First-principles data

With r2SCAN, we obtain for the bound He–vacancy pair, with the vacancy on the Al site, in rhodium aluminide [Pm-3m] (He coordination: 8 Rh + 6 Al) a shortest He-Rh distance of 2.63 Å, a shortest He-Al distance of 2.93 Å and a distance of He from the nearest ideal Al site (a vacated one) of 0.00 Å.